| compound | symmetry | system | measured | theory | remark | electron effective mass [m_e] |
|---|---|---|---|---|---|---|
| RbAg<sub>2</sub>TlSe<sub>2</sub> | P-3m1 | - | - | GAM | doubtful: the gap is so narrow that the bands may be inverted | 0.05 |
| ZnS | P6<sub>3</sub>mc | +1.5% [1-100] uniaxial strain | unstrained ZnS (hexagonal (C6v)): electron mass 0.28 m_e (single crystal) | GGA-PBEsol | - | 0.17 |